{"compound": "MgMn₂Mo₃O₁₂", "space_group": "P2/c", "method": "r2SCAN+U", "incompressibility [GPa]": 133}
{"compound": "Hf3TaAl2C2", "space_group": "P3m1", "method": "r2SCAN+rVV10", "incompressibility [GPa]": 162}
{"compound": "luberoite (Pt₅Se₄)", "method": "r²SCAN", "incompressibility [GPa]": 144}
{"compound": "CdZn₄Te₅", "space_group": "P3m1", "method": "r²SCAN", "incompressibility [GPa]": 47}
{"compound": "orthorhombic perovskite thulium orthoferrite", "method": "r2SCAN+U", "incompressibility [GPa]": 200}
{"compound": "Sr7Cu16VO24", "space_group": "P1", "method": "r2SCAN+U", "incompressibility [GPa]": 101}
{"compound": "BiScTe₃", "space_group": "P2₁/m", "method": "r2SCAN+rVV10", "incompressibility [GPa]": 32}
{"compound": "Ba3Ta4O12", "space_group": "Im-3m", "method": "r2SCAN+rVV10", "incompressibility [GPa]": 209}
{"compound": "Lu3PbC2", "space_group": "P63/mmc", "method": "r²SCAN", "incompressibility [GPa]": 87}
{"compound": "NdNi₂In", "space_group": "Pmma", "method": "r²SCAN", "incompressibility [GPa]": 91}
{"compound": "ThRhGa", "space_group": "P-62m", "method": "r²SCAN", "incompressibility [GPa]": 127}
{"compound": "tantalum monosulfide", "space_group": "P-6m2", "method": "r2SCAN+rVV10", "incompressibility [GPa]": 215}
{"compound": "CaMgTe₂O₈", "space_group": "P2/c", "method": "r2SCAN+rVV10", "incompressibility [GPa]": 107}
{"compound": "Gd₃InO₆", "space_group": "Ia-3", "method": "r²SCAN", "incompressibility [GPa]": 144}
{"compound": "Mg₄TeSe₂S", "space_group": "P-4m2", "method": "r²SCAN", "incompressibility [GPa]": 48}